{"compound": "NaSbSe₂", "space_group": "No. 166", "system": "ε_biax = +1.5% in the (112̄0) plane, all other strains zero", "method": "Hartree-Fock", "lowest ω_opt(Γ) (< 0 if imaginary) [1/cm]": -155.9}
{"compound": "Al₂In₂N₂PAs", "space_group": "No. 25", "system": "ε_biax = +2% in the (100) plane, all other strains zero", "method": "MACE-MPA-0 (machine-learned potential)", "remark": "doubtful: it relaxed to a cell whose proportions differ from the given one's by over 8%", "lowest ω_opt(Γ) (< 0 if imaginary) [1/cm]": 62.32}
{"compound": "LaSrPdAg", "space_group": "No. 38", "method": "SevenNet-l3i5 (machine-learned potential)", "lowest ω_opt(Γ) (< 0 if imaginary) [1/cm]": 66.01}
{"compound": "ZrAgGa2", "space_group": "P4/mmm", "system": "at 1.5 GPa", "method": "HISS", "lowest ω_opt(Γ) (< 0 if imaginary) [1/cm]": 98.07}